Ni2CoSi4 (space group #166) by DFT (PBEsol) → calculated band gap 0.00 eV
Ti6ZrHfN8 (space group #69), +3% shear strain between [100] and [010] by mBEEF → calculated band gap 0.00 eV
C6H10Br2HgN2S4 (space group #2), at 1.5 GPa by r2SCAN+D3(BJ) → calculated smallest direct gap 3.125 eV
AuSrGe2 (space group #63), +2% biaxial strain in the (001) plane, other dimensions held by MACE-MPA-0 (machine-learned potential) → energy relative to the unstrained cell 6.971 meV/atom, mean in-plane stress, positive in tension 2.266 GPa